When TiAgB(0001) in P-3m1 (slab: large) is calculated with the study of adsorption in BEEF-vdW (on RPBE's structures), the BEEF-vdW ensemble standard deviation of the CO adsorption energy is 0.14 eV.
When Rh3InAl2(001) in P4/mmm is calculated with the study of adsorption in BEEF-vdW (on RPBE's structures), the BEEF-vdW ensemble standard deviation of the CO adsorption energy is 0.21 eV.
When the (110) surface of α-MoSi2 in I4/mmm (slab: large) is calculated with the study of adsorption in BEEF-vdW (on RPBE's structures), the BEEF-vdW ensemble standard deviation of the CO adsorption energy is 0.11 eV.
We ran the study of adsorption in BEEF-vdW (on RPBE's structures) on TiInB(0001) in P-3m1 and found that its BEEF-vdW ensemble standard deviation of the CO adsorption energy is 0.04 eV.
When TiSiS(001) in P4/nmm (slab: large) is calculated with the study of adsorption in BEEF-vdW (on RPBE's structures), the BEEF-vdW ensemble standard deviation of the CO adsorption energy is 0.15 eV.
When Ti8P9(0001) in P-3m1 (slab: large) is calculated with the study of adsorption in BEEF-vdW (on RPBE's structures), the BEEF-vdW ensemble standard deviation of the CO adsorption energy is 0.17 eV.
When Mo16Ga5Al7B16(001) in Cmm2 is calculated with the study of adsorption in BEEF-vdW (on RPBE's structures), the BEEF-vdW ensemble standard deviation of the CO adsorption energy is 0.16 eV.